Computed values

PBEsol gives Fe3PtPd4 (Pmmm, No. 47) a N(E) within ~0.2 eV of EF of 0.821 states/eV per atom, a spin polarization near the Fermi level of -61.54 % and a maximum spin magnetic moment on a single atom of 3.095 μB.